Calculated properties

DFT (r2SCAN) gives the recoil ejection of OH from the surface of hydroxylated α-Al2O3(0001), with 15.3 bridging OH per nm² (kick along the outward normal to the group OH as a whole, which has 2 O-Al bonds to the surface and whose O lies 0.86 Å below the highest atom, 1.37 nm² cell at 0 K) a mean length of its O-Al bonds to the surface (before the kick) of 1.86 Å, a O-H bond length within the group (before the kick) of 0.97 Å, a pre-recoil total Bader charge of the fragment of -0.85 e, a pre-recoil Bader charge QB of the O that receives the kick of -1.52 e and a pre-recoil average Bader net charge of the aluminum atoms bonded to it of 2.50 e.